Calculated properties

## In$_{3}$Y$_{6}$O$_{2}$ in I4/mmm, no. 139, under biaxial strain of +1.6% in the (001) plane
HISS results
atomic volume: 25.0 Å3/atom